First-principles data

Task: estimate the r2SCAN+rVV10 result for P4_2/nmc ZrO2(101)/P-3m1 HfS2(0001).
Answer: work of interfacial separation 0.43 J m-2, shortest nearest-neighbor distance across the interface 3.13 Å and interfacial dipole energy 0.67 eV

Q: What does r2SCAN+rVV10 give for I-42d ZnGeP2(110)/I-42d AgGaS2(110)?
A: The work of separation (WoS) is 0.88 J m-2, the distance between the closest film and substrate atoms is 2.12 Å and the dipole at the interface is -0.05 eV.

Q: What does r2SCAN+rVV10 give for I4mm BaSrTi2O6(100) [perovskite (110)]/F-43m InSb(110)?
A: The work of interfacial separation is 0.63 J m-2, the shortest nearest-neighbor distance across the interface is 2.17 Å and the interfacial dipole energy is -0.90 eV.

Task: estimate the r2SCAN+rVV10 result for Pnma SrNbO3(100)/Cmce P(010) (remark: this method failed a lab check: work of separation).
Answer: work of interfacial separation 1.16 J m-2